Simulation summary

formula; system; theory; remark; log10(sr) at 300 °C, with sr the reactive sticking coefficient without blocking by the layer
the reaction (CH3)2NNH2* → CH3N(CH2)NH2* + H* on Ru(0001) precovered with 1.3 dmbd per nm²; 1.59 nm² cell, dmbd: 2,3-dimethylbutadiene; harmonic transition-state theory on RPBE//rev-vdW-DF2; "any barrier to entering the layer is left out; may be too fast, as any rise to the separated fragments isn't counted"; -10.5